Computed values

gaseous PtCp2⁺, cation of: bis(cyclopentadienyl)platinum / ωB97M-V//ωB97X-D3(BJ) / 2S+1 (ground state) 2
gaseous Co(tmeda)(CH3)Cl, tmeda: tetramethylethylenediamine / ωB97M-V//ωB97X-D3(BJ) / multiplicity of the electronic ground state 4
gaseous Ni(OH)2 / ωB97M-V//ωB97X-D3(BJ) / multiplicity of the electronic ground state 3
gaseous Cr(CO)4(NCMe)⁺, cation of: (acetonitrile)tetracarbonylchromium / ωB97M-V//ωB97X-D3(BJ) (remark: a ground state's spin is unsure) / 2S+1 (ground state) 4
gaseous W(CH3CH2O)Br4 / ωB97M-V//ωB97X-D3(BJ) / multiplicity of the electronic ground state 2
gaseous Mo(N(CH3)2)Br3 / ωB97M-V//ωB97X-D3(BJ) / multiplicity of the electronic ground state 3